DFT results

We ran r2SCAN+rVV10 on a CuS2Br6(01-2) slab (P-1, no. 2) and found that its surface energy is 0.2 J/m2. When a RbLi2BO3(010) slab (Pnma, no. 62) is calculated with r2SCAN+rVV10, the surface energy is 0.6 J/m2.